DFT results

compound & case & method & remark & IE_v [eV] & AIE [eV] & vertical electron affinity EA_v [eV] & adiabatic electron affinity [eV] & vertical detachment energy of the anion [eV] \\
\hline
gaseous Al(SiH3)Cl & name: chloro(silyl)aluminium & PBE0-D3(BJ)//ωB97X-D3(BJ) & not checked against measurements & 7.71 & 6.89 & 1.30 & 1.78 & 2.12 \\